crystal, space group, system, method, remark, result
Si9C7, "P3m1, No. 156", under an applied pressure of 8 GPa, rSCAN, -, calculated bandgap energy 0.0 eV
NbNi2Al5, "I4/mmm, No. 139", -, HSE06, -, density of states N(E) averaged over approximately E_F ± 0.2 eV 0.182 states/eV per atom; G_VRH 97.05 GPa; Hill-averaged Young's modulus 238.4 GPa; elastic stiffness constant C11 278.1 GPa; elastic stiffness constant C12 66.70 GPa; elastic stiffness constant C13 93.04 GPa
Bi3Te2S2, "C2/m, No. 12", -, r2SCAN, -, density of states N(E) averaged over approximately E_F ± 0.2 eV 0.394 states/eV per atom
La3Si2C2, I4/mmm, -, PBEsol, -, lowest ω_opt(Γ) (< 0 if imaginary) 36.60 cm-1
SiCP2, "P2/m, No. 10", -, r2SCAN, -, average volume per atom 14 A^3/atom
Ti4PtGa, I422, -, PET-OMAD-S (machine-learned potential), -, G_VRH 16.30 GPa; Hill-averaged Young's modulus 46.97 GPa; elastic stiffness constant C11 147.0 GPa; elastic stiffness constant C12 142.8 GPa; elastic stiffness constant C13 105.0 GPa; elastic stiffness constant C33 198.1 GPa
Cs3Ag2I, P4/mmm, -, PBEsol, -, lowest ω_opt(Γ) (< 0 if imaginary) 26.14 cm-1
WCr2PtC, P4/mmm, on the lattice of WCr2PtN, PBEsol, -, bulk modulus 295 GPa
Hf4NbC3N2, "R-3m, No. 166", -, r2SCAN, -, volumetric mass density 12.22 g/cc; avg. NN distance r_NN 2.265 angstrom; lattice parameter a 3.225 angstrom; c 39.42 angstrom; average distance from the Hf site to its 6 nearest neighbors 2.280 angstrom
Mg2PN3, "Cmc21, No. 36", -2.4% [010] uniaxial strain, PET-OMAD-S (machine-learned potential), -, strain energy 3.560 meV per atom; uniaxial stress σ (positive in tension) -4.471 GPa
Fe2Pt3Pd2, "C2/m, No. 12", parallel spin configuration, LDA, -, net magnetic moment μ 1.0 μB per atom
double perovskite Sr2AlTaO6, Fm-3m, -, r2SCAN, doubtful, hole effective mass (harmonic mean over directions) 1.139 m0